We ran transition-state theory on ωB97M-V//r2SCAN+rVV10 on the reaction Si-H* + AlMe3 → Si-AlMe2* + CH4 (ligand exchange on a hydrogen-ended surface) on Si(100) (2×1) surface with two H per dimer, one on each dimer atom (1.18 nm² cell) (remark: not checked against measurements) and found that its log10 k_ads→TS (k in s⁻¹) at 300 °C is 1.4 and its log10 k_ads→TS (k in s⁻¹) at 400 °C is 3.0.